Simulation summary

[r²SCAN] La3Ni8Rh [#166]: mean Bader atomic volume of lanthanum = 19.3 Å^3, mean Bader atomic volume of nickel = 13.5 Å^3, mean Bader atomic volume of rhodium = 18.8 Å^3
[r²SCAN] CaPtZn [P-62m]: E_form = -0.82 eV atom⁻¹
[r²SCAN+rVV10] CsLaCuCl6 [#5]: electron effective mass for density of states calculations = 19 m₀, conduction-band effective DOS at 300 K = 2.1e+21 per cm³, separation between the lowest conduction band and the next one of the same spin = 2.97 eV, hole density-of-states effective mass = 17 m₀, VB effective density of states at 300 K = 1.7e+21 per cm³, energy separation to the next valence band of the same spin = 0.21 eV
[r²SCAN] Li4Au2CdAl [#115]: average net Bader charge per Li atom = 0.85 e, average net Bader charge per Au atom = -2.19 e, average net Bader charge per Cd atom = -0.29 e, average net Bader charge per Al atom = 1.27 e
[r²SCAN shifted to the HSE06 gap] Zn2SiO5 [#44]: refractive index n (λ → ∞) = 1.62, ε∞ = 2.61, refractive index n (λ = 589 nm) = 1.63, double refraction at long wavelengths = 0.074, optical birefringence at 589 nm = 0.077, Abbe number (νd) = 51
[r²SCAN] BaPt4Ge [#12]: Pt–Ge nearest-neighbor distance = 2.44 Å, Ba–Pt nearest-neighbor distance = 3.23 Å
[r²SCAN] Y4Ir2Ag [#166]: color coordinate L* = 73, CIELAB a* (+ red, − green) = 7, b* value = 5, CIELAB chroma C* = 9
[r²SCAN+rVV10] Sr6Te5 [#12]: mean atomic volume = 39.5 Å³/atom
[r²SCAN] ScMnPt6 [#123]: modulus of the Mn atomic spin moment with SO coupling = 4.11 μ_B, total ms (with SOC) = 4.53 μB per formula unit
[r²SCAN] Rh3Si4 [#62]: real part of the dielectric constant at a wavelength of 633 nm = 14, imaginary part of the dielectric function at 633 nm = 18
[r²SCAN] HfNb15 [#221]: calculated energy band gap = 0.00 eV
[r²SCAN+rVV10] C4H10N2O2 [#62]: N quadrupolar coupling constant CQ (absolute value) = 2.39 MHz, frequency of the uppermost N NQR line = 2.21 MHz
[r²SCAN] BaLa2BeS5 [#14]: calculated smallest valence-to-conduction band separation at the same k-point = 2.52 eV
[HSE06] KBH4 [P42/nmc]: calculated smallest valence-to-conduction band separation at the same k-point = 7.41 eV, calculated energy gap including spin-orbit interaction = 7.40 eV
[r²SCAN] Ca5YAg6 [Cmmm]: Y–Ag nearest-neighbor distance = 3.10 Å, Ca–Ag nearest-neighbor distance = 3.13 Å
[r²SCAN] YTi2Rh4Al [#166]: bulk modulus B = 132 GPa
[r²SCAN] Fe3Al2Si4 [#63]: average net Bader charge per Fe atom = -1.11 e, average net Bader charge per Al atom = 1.99 e, average net Bader charge per Si atom = -0.16 e
[r²SCAN] TiZn6 [#166]: 400–700 nm absorption cross section per volume of a sphere in water in the small-particle limit = 11 μm²/μm³, 700–1350 nm absorption cross section per volume of a sphere in water in the small-particle limit = 6.3 μm²/μm³
[r²SCAN] SrZrNi10 [Pmmm]: NN Ni–Ni separation = 2.34 Å, Zr–Ni nearest-neighbor distance = 2.66 Å, Sr–Ni nearest-neighbor distance = 2.88 Å
[r²SCAN] Ca2Ag3Zn2 [C2/m]: Ca 3d partial density of states at the Fermi level per eV per Ca atom = 0.48, Ag 4d partial density of states at the Fermi level per eV per Ag atom = 0.035, Zn 3d partial density of states at the Fermi level per eV per Zn atom = 0.005
[r²SCAN] Sr8Mn3N8 [#12]: D(EF) = 0.24 per eV per atom
[r²SCAN] TiOsP [#189]: D(EF) = 0.80 per eV per atom
[r²SCAN] Ti4GaN2 [#63]: elastic constant C44 = 114 GPa, elastic constant C55 = 145 GPa, elastic constant C66 = 166 GPa
[HSE06] AlSnSe2 [#140]: calculated energy band gap = 0.00 eV